Computed values

1. H_i in low-density a-InGaZnO<sub>4</sub> (ρ = 5.24 g/cm³), mean value over the sites: HISS (remark: a learned potential made the glass; not checked against measurements; some of its traps are shallow in r2SCAN, and may ionise in a larger cell) (+/-) defect level below the bottom of the conduction band -0.16 eV, depth of the ε(+1/-1) transition level below the CBM, after any downhill hop at each charge -0.16 eV